{"formula": "7 at.% F-doped silica glass (SiOF) modeled as Si36F8O68", "case": "reaction Si-F + NH3 → Si-NH2 + HF of one molecule with one Si-F bond, at one 1.58 Å bond picked as typical, with the attacked Si bonded to F at 1.58, O at 1.60, O at 1.62 and O at 1.62 Å, and the leaving F to 1 Si, at the transition state", "xc": "r2SCAN+rVV10", "remark": "the glass is a bond-switching model", "imaginary frequency ν‡ with the rest of the glass network frozen [cm-1]": 389, "d(Si–F) between the attacked and leaving atoms [Å]": 2.27, "distance between the attacked Si and the N of the molecule [Å]": 1.79, "distance between the attacking molecule's nitrogen and the transferring hydrogen [Å]": 1.15, "interatomic distance between the departing F and the migrating H [Å]": 1.32}
{"formula": "α-quartz silicon dioxide", "case": "complex of N replacing O and Sn replacing Si, charge -1, atom: O with 1 Si at 1.59 Å and 1 Sn at 1.96 Å, 2.0 Å from the defect", "xc": "r2SCAN ΔSCF", "remark": "such values missed their lab check", "E_B(O 1s) − E_B(O 1s, perfect crystal) [eV]": -2.04, "initial-state contribution to the O 1s core-level shift relative to the perfect crystal [eV]": -1.42, "screening contribution to the O 1s binding-energy shift with respect to the pristine crystal [eV]": -0.62}
{"formula": "InGaZnO4", "sg": "P2/m", "case": "vacancy of In next to a vacancy of O, with its cations ordered, on the In site with 6 O neighbours at a mean 2.19 Å and the O site with 3 In + 1 Zn neighbours at a mean 2.12 Å, net spin 1 μB at charge 0 and 0 μB at charge -1", "xc": "r2SCAN", "remark": "this method missed its lab check", "(0/-1) defect level above the top of the valence band [eV]": 0.31, "(0/-1) defect level below the bottom of the conduction band [eV]": 1.48}
{"formula": "H-passivated Si0.75Ge0.25(001)-(2×1) strained to the Si lattice constant (−1.0%)", "case": "reaction Si2H6(g) + H* → SiH3* + SiH4(g) (exchange with a surface group; the molecule's Si atom gives one of its own H atoms to the leaving group, and takes the surface's) at a surface Si atom, 2.36 nm² surface cell", "xc": "transition-state theory on r2SCAN+rVV10", "remark": "not checked against measurements; one random arrangement of the alloy", "base-10 logarithm of the rate constant (s⁻¹) at 800 °C, with the adsorbed state as the initial state": 4.0}
{"formula": "gas-phase dissociation HfCp(NH2)⁺ → HfCp⁺ + NH2", "xc": "ωB97M-V//ωB97X-D3(BJ)", "remark": "not checked against measurements; a ground state's spin is unsure; spin-contaminated", "dissociation energy at 0 K [eV]": 4.48}
{"formula": "hexagonal vanadium disilicide (VSi2)", "sg": "P6_222, hexagonal", "case": "F replacing Si", "xc": "RPBE", "remark": "not checked against measurements", "relative formation energy of F (most stable site = 0) under extreme V-rich conditions, at which a native defect forms at no energy cost [eV]": 0.00, "relative formation energy of F (most stable site = 0) under extreme Si-rich conditions, at which a native defect forms at no energy cost [eV]": 2.63, "E_f − E_f,min for F sites at mid-range chemical potentials [eV]": 0.20}
{"formula": "beryllium-doped Hf0.5Zr0.5O2 in the polar Pca2_1 phase, Be on 3.12% of cation sites with compensating V_O on 1.56% of O sites", "case": "(001) film, equibiaxial strain -2%, one SQS realization, cell contents Zr16Hf15BeO63", "xc": "r2SCAN+rVV10", "effective coordination number of beryllium": 3.0, "mean bond length of beryllium atoms [Å]": 1.562, "effective coordination number of hafnium": 6.7, "mean bond length of hafnium atoms [Å]": 2.112, "effective coordination number of zirconium": 6.7, "mean bond length of zirconium atoms [Å]": 2.127}
{"formula": "4H-SiC", "sg": "P63mc", "case": "interstitial Ir, net spin 1 μB at charge +2 and 0 μB at charge +1, in a metastable form at charge +1", "xc": "HISS", "remark": "one charge is never the lowest (negative U); a lower electronic state was found; such values missed their lab check", "E_rel (q = +2, from the q = +1 geometry) [eV]": 0.81, "Huang–Rhys factor in charge state +2, starting from the geometry of charge state +1": 30, "effective harmonic phonon energy of the q = +2 potential energy curve in the +2/+1 configuration coordinate diagram [meV]": 25, "E_rel (q = +1, from the q = +2 geometry) [eV]": 0.76, "Huang–Rhys factor in charge state +1, starting from the geometry of charge state +2": 25, "effective harmonic phonon energy of the q = +1 potential energy curve in the +2/+1 configuration coordinate diagram [meV]": 27}
{"formula": "gaseous RuHF5", "xc": "PBE0-D3(BJ)", "remark": "a species has a lower, rearranged form", "energy of the BS singlet above the triplet [kJ/mol]": 29.6}
{"formula": "one molecule of HCl on freestanding holey graphene with one carbon hexagon removed and the 6 C atoms bordering the hole exchanged for O", "case": "at the penetration transition state", "xc": "r2SCAN+rVV10", "highest harmonic wavenumber of the guest with the sheet frozen [cm-1]": 2831, "2nd highest harmonic vibrational frequency of the guest (sheet fixed) [cm-1]": 505, "ω_harm of the guest (3rd highest mode, frozen sheet) [cm-1]": 387, "harmonic vibrational wavenumber ν̃ of the guest, 4th highest mode, host atoms frozen [cm-1]": 212, "harmonic vibrational wavenumber ν̃ of the guest, 5th highest mode, host atoms frozen [cm-1]": 183}
{"formula": "initially bare W(110), after adsorbing 28.3 O per nm²", "case": "removal of one surface atom as WO(g), 0.85 nm² cell", "xc": "r2SCAN+rVV10", "remark": "not checked against measurements; a rebuilt layer, which a real surface needn't reach; an upper bound", "removal energy at the easiest site found, with any ligands taken from the surface [eV]": 11.35}
{"formula": "cubic scandium trialuminide (Al3Sc)", "sg": "Pm-3m, cubic", "case": "I interstitial, most stable site, I takes a site of Al and pushes that atom out, I next to 10 Al and 4 Sc, host Al displaced off the lattice sites", "xc": "r2SCAN", "partial charge on iodine from Bader analysis [e]": -1.18, "iodine atomic volume V from Bader partitioning [Å³]": 28.6}
{"formula": "gaseous Co(allyl)(CO)", "case": "name: (allyl)(carbonyl)cobalt", "xc": "ωB97M-V//ωB97X-D3(BJ)", "remark": "not checked against measurements; not a one-electron transition, so may not be a spectrum's first strong band", "vertical detachment energy (VDE) of the anion [eV]": 1.44}
{"formula": "amorphous HfO2 with 6.7 OH per nm²", "case": "H2 adsorbed on a full inhibitor layer of aniline (bound by aniline + OH* → C6H6N* + H2O; 4.2 per nm²), 1.19 nm² cell", "xc": "ωB97M-V//r2SCAN+rVV10", "remark": "r2SCAN+rVV10 missed its lab check on layers' densities and losses; one patch of a glass that a learned potential made", "ΔE_ads for the molecularly adsorbed state (negative = stable) [eV]": -0.12}
{"formula": "tetragonal Ir2ZnB2", "sg": "I4/mmm, tetragonal", "case": "structure optimized with r2SCAN", "xc": "HSE06 + Boltzmann transport with a constant relaxation time", "remark": "the same calculation in r2SCAN missed its lab check on Hall coefficients for a constant mean free path; so anisotropic that a polycrystal's value can lie far from the mean", "295 K ordinary Hall coeff. (low field, B along a, − for electrons, + for holes) [×10⁻¹⁰ m³/C]": 51.3, "ordinary weak-field Hall coefficient at 295 K with the field along the c axis (negative for electron-like carriers) [×10⁻¹⁰ m³/C]": -2.21, "ordinary R_H at 295 K (low-field limit, directional average, negative if electron-like) [×10⁻¹⁰ m³/C]": 33.5}
{"formula": "amorphous Zn2SiO4", "case": "reaction Si-O + HF → Si-F + H-O of one molecule with one Si-O bond, at one 1.6 Å bond picked for a low transition state, with the attacked Si bonded to 4 O, and the leaving O to 1 Si and 1 Zn at an angle of 109° to the bond", "xc": "r2SCAN+rVV10", "remark": "a learned potential made the glass; other bonds change too", "ZPE(products) − ZPE(free reactant molecule) − ZPE(empty glass) [eV]": 0.13}
{"formula": "Mg-substituted InP (F-43m, 3.12% Mg occupancy on the In site, 6.1×10²⁰ cm⁻³)", "case": "ordered neutral dopants, r2SCAN+rVV10 lattice parameters of the pristine host, spin-orbit coupling neglected", "xc": "TASK on r2SCAN geometries", "remark": "the same calculation in HSE06 missed its lab check", "optical band gap widening [eV]": 0.370, "optical effective mass of the valence-band holes [mₑ]": 0.516, "bare free-carrier plasmon energy [eV]": 1.28}
{"formula": "β-ZrF4(100)", "case": "reaction Zr(NH2)4* → Zr vacancy + Zr(NH2)4(g) at a top Zr atom (originally bonded to 6 F), 1.54 nm² cell", "xc": "r2SCAN+rVV10", "remark": "not checked against measurements; a state may be metastable", "desorption energy (E_des) of the etch product [eV]": 4.62}
{"formula": "amorphous WO3 with an OH density of 4.1 nm⁻², as a model of native W oxide", "case": "reaction O-H* + MoCl5 → O-MoCl4* + HCl at a full inhibitor layer of bis(dimethylamino)dimethylsilane (bound by SiMe2(NMe2)2 + 2 H* → SiC4H13N* + C2H7N; 2.0 per nm²), less one molecule per cell,, A = 1.46 nm², P = 10 Pa", "xc": "transition-state theory on HSE06-D3(BJ)//r2SCAN+rVV10", "remark": "not checked against measurements; a product has no bond to the surface, and might desorb; a structure isn't fully relaxed; a surface atom is drawn up, over an unknown barrier; from a constrained structure, not a true saddle; one patch of a glass that a learned potential made; with estimated vibrations", "log10 of the site-normalized net reaction rate in s⁻¹ at 250 °C, with competing channels neglected": 4.1, "log10 of the site-normalized net reaction rate in s⁻¹ at 400 °C, with competing channels neglected": 4.1, "log10 of the site-normalized net reaction rate in s⁻¹ at 550 °C, with competing channels neglected": 4.0}
{"formula": "amorphous phase of In-Ga-Zn-O with 3:1:2 cation stoichiometry", "case": "O atom (bonded to 2 In and 1 Zn at 2.01 to 2.12 Å), melt-quench model no. 5, without defects", "xc": "r2SCAN", "remark": "such values missed their lab check; a learned potential made the glass", "¹⁷O quadrupole coupling C_Q (eQV_zz/h) [MHz]": 5.57, "η_Q": 0.71}
{"formula": "ZrO2 in the tetragonal P42/nmc structure with Sc replacing 6.25% of the cations, charge-balanced by vacancies on 1.56% of the O sites", "case": "epitaxial constraint: polar phase (111), biaxial strain -3%, orientation of lowest energy for this phase, 1 SQS, Zr30Sc2O63", "xc": "r2SCAN+rVV10", "remark": "the tetragonal cell is distorted, and is tetragonal only on average", "ρ [g/cc]": 5.871, "ω_eff of the polar phonons [cm-1]": 277}
{"formula": "reaction SiC* → C* + Si* on Al-terminated RuAl(100)", "xc": "rev-vdW-DF2", "stretched C-Si bond length in the TS geometry (bond breaking) [Å]": 2.54, "magnitude of the TS imaginary frequency with the slab atoms held fixed [cm-1]": 90, "net Bader charge of the adsorbate at the transition state [e]": -2.86, "ZPVE correction to the forward barrier height [eV]": -0.05}
{"formula": "AlMe3 adsorbed on bare tetragonal SrTiO3(001), TiO2-ended", "case": "coverage 0.83 × 10¹⁴ cm⁻², molecular state", "xc": "HSE06-D3//r2SCAN+rVV10", "remark": "not checked against measurements; the real surface's reconstruction is left out; at best metastable, as a reacted form is lower in r2SCAN+rVV10", "E_ads (vs. ½ Al2Me6) [eV]": -2.16}
{"formula": "the reaction EtCpH* → (EtCp)* + H* on Ir(111)", "case": "EtCpH: 1-ethylcyclopentadiene", "xc": "optB88-vdW//rev-vdW-DF2", "remark": "the same calculation in rev-vdW-DF2 missed its lab check", "intrinsic activation energy of the surface step, from the adsorbed reactant [eV]": 0.76, "energy of the activated complex relative to the reactant in the gas phase [eV]": -1.70}
{"formula": "SrF2(111)", "case": "reaction Sr* + F* + Hacnac(g) → Sr(acnac)* + HF(g) (acnac = 4-iminopent-2-en-2-olate) at a top Sr atom (originally bonded to 7 F), 1.29 nm² surface cell", "xc": "r2SCAN+rVV10", "remark": "not checked against measurements", "energy change on ligand uptake [eV]": 0.92}
{"formula": "gaseous Ru(EtCp)(dmpd)", "case": "dmpd: 2,4-dimethylpentadienyl", "xc": "ωB97M-V//PBE0-D3(BJ)", "ground-spin-state multiplicity": 1}
{"formula": "amorphous In-Ga-Zn oxide (In:Ga:Zn = 1:1:4)", "case": "O atom (bonded to 2 In and 2 Zn; 2.90 Å from the defect) at interstitial H (charge -1; as H on metal; nearest metals Zn at 1.6 Å, Zn at 1.7 Å, Zn at 2.9 Å, Ga at 3.2 Å and In at 3.5 Å)", "xc": "LAK on r2SCAN geometries", "remark": "such values missed their lab check; a learned potential made the glass; usually not the lowest form at this charge; includes a lasting rearrangement of the glass", "¹⁷O quadrupole coupling C_Q (eQV_zz/h) [MHz]": -2.85}
{"formula": "3R-molybdenum(IV) sulfide", "sg": "R3m, rhombohedral", "case": "In replacing Mo", "xc": "HSE06", "remark": "not checked against measurements", "E_ZPL (electron capture, initial charge 0) [eV]": 0.98, "reorganisation energy λ for electron capture by a centre of charge 0 [eV]": 0.07, "vertical emission energy for radiative electron capture by the 0 state [eV]": 0.91, "FWHM at room temperature of the luminescence from electron capture by a centre of charge 0 [eV]": 0.14}
{"formula": "B at the Σ7 (321)[-111] symmetric tilt grain boundary in bcc Mo", "case": "most stable site, solute coverage of 1 atom per 0.93 nm²", "xc": "r2SCAN", "minimum B-Mo distance from the solute [Å]": 2.15, "net Bader charge of the B solute [e]": -1.05, "Voronoi atomic volume of segregated B [Å³]": 11.7}
{"formula": "diffusion of the N vacancy along the (10-12) twin boundary in WC-type TaN", "xc": "RPBE", "remark": "not checked against measurements", "energy change on moving the defect from bulk TaN to the boundary (negative if energetically favourable) [eV]": -1.72}
{"formula": "organosilicate glass (SiCOH) with one methyl group to three Si (modelled as Si30C10O55H30)", "case": "one Ne atom, at one cell's bottleneck, centred 2.1 Å from the nearest atom of the undisturbed glass, closest contact Ne to H 2.25 Å, at the transition state", "xc": "r2SCAN+rVV10", "remark": "the glass is a bond-switching model", "Bader atomic charge Q(Ne) [e]": -0.03, "greatest distance moved by any atom of the glass [Å]": 0.43, "distortion energy of the glass matrix [eV]": 0.08}
{"formula": "bare Ge(100), with buckled dimers (p(2×2))", "case": "surface Ge atom (bonded to 3 Ge, and to B of the adsorbate; 0.3 Å below the adsorbate-free surface's top heavy atom) beside reacted B2H6 (rearranged), coverage 0.78 per nm²", "xc": "r2SCAN on r2SCAN+rVV10 geometries", "remark": "other products may be lower", "Ge Bader charge (ground state) [e]": 0.11, "Bader charge on core-ionised Ge, counting the hole's positive charge [e]": -0.35}